Y2Al3Si2 [C2/m], (001) surface, 19.3 Å film / mBEEF (remark: doubtful: it includes the strain energy of another functional's geometry) / surface energy: 1.2 J/m2
CsCl-type LaTl, (110) surface, 8.3 Å slab / HSE (remark: doubtful: it includes the strain energy of another functional's geometry) / surface energy: 0.8 J/m2
orthorhombic GaAlNAs [P2221], (110) surface, 7.1 Å slab / LDA (remark: doubtful: it includes the strain energy of another functional's geometry) / surface energy: 0.5 J/m2
hexagonal CaMg3 [P63/mmc], (0001) surface, 10.6 Å slab / PET-MAD-S 1.6 (machine-learned potential) / surface energy: 0.6 J/m2
hexagonal PtPd5 [P-6m2], (11-20) surface, 8.2 Å slab / HSE12s (remark: doubtful: it includes the strain energy of another functional's geometry) / surface energy: 1.6 J/m2
Ti3MoNi2 [P4/mmm], (110) surface, 6.6 Å film / SG4 (remark: doubtful: it includes the strain energy of another functional's geometry) / surface energy: 2.3 J/m2
hexagonal LaPdSi [P63/mmc], (11-20) surface, 6.3 Å slab / r²SCAN / surface energy: 1.4 J/m2
tetragonal CsBr2 [I4/mmm], (100) surface, 12.2 Å slab / HSE / surface energy: 0.2 J/m2